{"compound": "MgHf3N4", "space_group": "Pm-3m", "system": "wavelength: 633, thickness: 10", "method": "PBEsol", "CIELAB red–green component": -8, "b*": 67, "chroma √(a*² + b*²)": 68, "solar absorptance of a flat surface [%]": 36, "daylight transmittance at a film thickness of 10 nm [%]": 73, "width of the spectral range with hyperbolic behavior [eV]": 0.00}
{"compound": "KBa4O5", "space_group": "Immm", "system": "wavelength: 633, thickness: 10", "method": "PBEsol", "CIELAB red–green component": -2, "b*": -9, "chroma √(a*² + b*²)": 10, "solar absorptance of a flat surface [%]": 76, "daylight transmittance at a film thickness of 10 nm [%]": 98, "width of the spectral range with hyperbolic behavior [eV]": 0.42}
{"compound": "Bi2Ru2O7", "space_group": "Fd-3m", "system": "wavelength: 633, thickness: 10", "method": "PBEsol", "CIELAB red–green component": 15, "b*": -23, "chroma √(a*² + b*²)": 27, "solar absorptance of a flat surface [%]": 46, "daylight transmittance at a film thickness of 10 nm [%]": 82, "width of the spectral range with hyperbolic behavior [eV]": 0.00}
{"compound": "KSmB12", "space_group": "Fm-3m", "system": "wavelength: 633, thickness: 10", "method": "PBEsol", "CIELAB red–green component": 0.00, "b*": 1, "chroma √(a*² + b*²)": 1, "solar absorptance of a flat surface [%]": 70, "daylight transmittance at a film thickness of 10 nm [%]": 46, "width of the spectral range with hyperbolic behavior [eV]": 0.00}